Computed values

When diffusive transport of tantalum along the Σ5[001](210) symmetric tilt GB in molybdenum (bcc) is calculated with GGA-PBEsol (remark: the same calculation in r2SCAN missed its lab check; may depend on the cell's width), the energy of the pair of substitutional Ta and a vacancy on Mo sites above the most stable state of Ta there is 0.50 eV.